Calculated properties

Crystal & Symmetry & Case & Functional & Density of states N(E) averaged over approximately EF ± 0.4 eV [states/eV per atom] \\
\hline
orthorhombic Sc₃Si & #62 & - & r2SCAN & 1.103 \\
orthorhombic TaW₃S₈ & #44 & neutral missing W atom (VW) (site 1 of 2), 24-atom simulation cell & r2SCAN & 0.334 \\